DFT results

Formula; Symmetry; System; Theory; Remark; Result
bromellite (beryllium oxide); -; B–B complex (B_Be–B_Be), in its lowest form at each charge; DFT (r2SCAN); not checked against measurements; "(0/-) thermodynamic transition level above the valence band edge 6.65 eV; pressure coefficient of the energy separation from the VBM up to the (0/-1) level 36 meV/GPa; d(EC − ET)/dp, 0/-1 level 13 meV/GPa"
ordered Ga0.25Al0.75P; P-43m, no. 215; Cd dopant on an Al site, an ordered alloy; DD-RSH-CAM; "not converged with the cell's size; this method missed its lab check"; "(0/-) thermodynamic transition level above the valence band edge 0.33 eV; (0/-) thermodynamic transition level below the conduction band edge 2.13 eV"
Ge4Se3S; P-1; Rh on Ge's site, an ordered alloy, on the 2i site with 1 S + 2 Se neighbours at a mean 2.53 Å; DD-RSH-CAM; "less sure for a partly filled d or f shell; a charge may not be stable; a lower state may be missing"; "(-/2-) thermodynamic transition level above the valence band edge 1.23 eV; (-/2-) thermodynamic transition level below the conduction band edge 0.18 eV"
interstitial germanium impurity in amorphous hydrogenated silicon-rich nitride (SiN:H, 13% H); -; mean over cells' lowest sites; HSE06 on r²SCAN geometries; "not checked against measurements; the glass is a bond-switching model"; (2+/0) thermodynamic transition level above the valence band edge 0.49 eV
ordered Sc0.125Al0.875N; Cm, no. 8; K dopant on a Sc site, an ordered alloy; hybrid DFT (HSE06); the host's gap may be too narrow; "(2+/+) thermodynamic transition level above the valence band edge 0.74 eV; (2+/+) thermodynamic transition level below the conduction band edge 4.61 eV; (+/0) thermodynamic transition level above the valence band edge 1.43 eV; (+/0) thermodynamic transition level below the conduction band edge 3.91 eV; (0/-) thermodynamic transition level above the valence band edge 1.92 eV; (0/-) thermodynamic transition level below the conduction band edge 3.42 eV"
zinc-blende GaAs; F-43m; Bi on Ga's site, in its lowest form at each charge; hybrid DFT (HSE06); -; "(+/0) thermodynamic transition level above the valence band edge 0.74 eV; pressure coefficient of the energy separation from the VBM up to the (+1/0) level 12 meV/GPa; d(EC − ET)/dp, +1/0 level 105 meV/GPa"
tetragonal germania; -; Mo dopant on a Ge site, net spin 1 μB at charge +1 and 2 μB at charge 0; DFT (r2SCAN); this method missed its lab check; "(+/0) thermodynamic transition level above the valence band edge 1.79 eV; (+/0) thermodynamic transition level below the conduction band edge 0.71 eV"
Si2CN4; Aea2; interstitial Co; r²SCAN with HSE06 band edges; "a lower state may be missing; less sure for a partly filled d or f shell; an unsure finite-size correction; the carriers may be the host's own; a charge may not be stable; the host's gap may be too narrow"; "(2-/3-) thermodynamic transition level above the valence band edge 5.22 eV; (2-/3-) thermodynamic transition level below the conduction band edge 0.56 eV"